Simulation summary

DFT (PBE) run on AlGaLi2O4 (No. 20), +2% biaxial strain in the (001) plane finished: maximum distance from Li to its first-shell neighbors = 2.094 Å, (001) out-of-plane strain = -1.490 %
DFT (PBEsol) run on GaCo2LiO4 (No. 12), +2% biaxial strain in the (001) plane finished: maximum distance from Li to its first-shell neighbors = 2.062 Å, (001) out-of-plane strain = -1.600 %
DFT (PBE) run on CuLi2TeS3I (No. 8), +2% biaxial strain in the (010) plane, other dimensions held (remark: doubtful) finished: maximum distance from Li to its first-shell neighbors = 2.673 Å
DFT (PBEsol) run on Li4Cl3Br (No. 12), -2.4% biaxial strain in the (010) plane finished: maximum distance from Li to its first-shell neighbors = 2.633 Å, (010) out-of-plane strain = 1.486 %
DFT (PBEsol) run on AgLi4F5 (No. 12), +1.5% biaxial strain in the (001) plane finished: maximum distance from Li to its first-shell neighbors = 2.078 Å, (001) out-of-plane strain = -1.590 %
DFT (PBEsol) run on Li2HOCl (No. 62), +1.2% biaxial strain in the (001) plane finished: maximum distance from Li to its first-shell neighbors = 1.937 Å, (001) out-of-plane strain = -1.366 %
DFT (PBE) run on Mn2LiNaS4 (No. 6), -1.5% biaxial strain in the (001) plane finished: maximum distance from Li to its first-shell neighbors = 2.336 Å, (001) out-of-plane strain = 1.553 %
DFT (PBE) run on Na2LiSc3S6 (P2/m), at 10 GPa finished: maximum distance from Li to its first-shell neighbors = 2.489 Å, relative change in volume ΔV/V_0 = -10.67 %
DFT (PBEsol) run on LiRbF2 (No. 15), +2% uniaxial strain along [100] finished: maximum distance from Li to its first-shell neighbors = 1.879 Å, mean transverse normal strain = -0.513 %
DFT (PBEsol) run on LiBSe2 (No. 8), at 20 GPa finished: maximum distance from Li to its first-shell neighbors = 2.354 Å, relative change in volume ΔV/V_0 = -28.32 %
r2SCAN meta-GGA run on V4BiLiO12 (No. 2) finished: maximum distance from Li to its first-shell neighbors = 2.251 Å
DFT (PBE) run on Li2CuW2O8 (P-1), -1.5% uniaxial strain along [100] finished: maximum distance from Li to its first-shell neighbors = 2.209 Å, mean transverse normal strain = 0.228 %
DFT (PBEsol) run on LN (LiNbO3) (No. 14), +3% uniaxial strain along [010] finished: maximum distance from Li to its first-shell neighbors = 2.242 Å, mean transverse normal strain = -1.178 %
DFT (PBEsol) run on FeLi2O3 (No. 12), -2% biaxial strain in the (001) plane finished: maximum distance from Li to its first-shell neighbors = 2.101 Å, (001) out-of-plane strain = 1.041 %
r2SCAN meta-GGA run on Li5PS4Cl2 (Amm2), -1.5% uniaxial strain along [010] finished: maximum distance from Li to its first-shell neighbors = 2.705 Å
r2SCAN meta-GGA run on Pd6LiNa (No. 12), -1% biaxial strain in the (001) plane finished: maximum distance from Li to its first-shell neighbors = 2.764 Å, (001) out-of-plane strain = 1.278 %
DFT (PBEsol) run on LiCaN (Pnma), -2% biaxial strain in the (001) plane finished: maximum distance from Li to its first-shell neighbors = 2.125 Å, (001) out-of-plane strain = 1.536 %
DFT (PBEsol) run on AgLiCSe3 (No. 9), at 6 GPa finished: maximum distance from Li to its first-shell neighbors = 2.997 Å, relative change in volume ΔV/V_0 = -12.66 %
r2SCAN meta-GGA run on SnCdLi2S4 (No. 31) finished: maximum distance from Li to its first-shell neighbors = 2.452 Å
DFT (PBE) run on LiCsH4SO5 (No. 8), -3% biaxial strain in the (001) plane finished: maximum distance from Li to its first-shell neighbors = 1.976 Å, (001) out-of-plane strain = 3.087 %
DFT (PBE) run on beta-trilithium phosphate, +1.6% uniaxial strain along [001] finished: maximum distance from Li to its first-shell neighbors = 2.034 Å, mean transverse normal strain = -0.315 %
DFT (PBEsol) run on Sr2LiGe3 (No. 58) finished: maximum distance from Li to its first-shell neighbors = 2.900 Å
DFT (PBEsol) run on LiAgH2O2 (No. 6), at 4 GPa finished: maximum distance from Li to its first-shell neighbors = 1.879 Å, relative change in volume ΔV/V_0 = -9.186 %
DFT (PBEsol) run on Cu2Li2NCl (No. 71), +1% biaxial strain in the (010) plane finished: maximum distance from Li to its first-shell neighbors = 2.017 Å, (010) out-of-plane strain = -0.544 %
DFT (PBEsol) run on VLiCs2O4 (No. 36) finished: maximum distance from Li to its first-shell neighbors = 2.058 Å
DFT (PBE) run on LiNa7B4O10 (No. 1) finished: maximum distance from Li to its first-shell neighbors = 2.274 Å
DFT (PBEsol) run on MnCoLi6N4 (No. 23), -0.75% biaxial strain in the (001) plane (remark: doubtful) finished: maximum distance from Li to its first-shell neighbors = 2.451 Å, (001) out-of-plane strain = 0.132 %
DFT (PBE) run on NaLi3H4 (Pmmm), -0.75% biaxial strain in the (100) plane finished: maximum distance from Li to its first-shell neighbors = 2.188 Å, (100) out-of-plane strain = 0.154 %
DFT (PBE) run on CoLiF4 (No. 14), -2% uniaxial strain along [100] (remark: not the ground state) finished: maximum distance from Li to its first-shell neighbors = 2.118 Å, mean transverse normal strain = 0.563 %
DFT (PBEsol) run on Nb2LiNaO6 (No. 146), at 8 GPa (remark: doubtful) finished: maximum distance from Li to its first-shell neighbors = 2.185 Å
DFT (PBE) run on Li3SbNi2O6 (No. 15), -0.75% biaxial strain in the (100) plane finished: maximum distance from Li to its first-shell neighbors = 2.279 Å, (100) out-of-plane strain = 0.412 %
DFT (PBEsol) run on Li2MnF4 (Cmmm), +2% biaxial strain in the (001) plane finished: maximum distance from Li to its first-shell neighbors = 1.958 Å, (001) out-of-plane strain = -1.682 %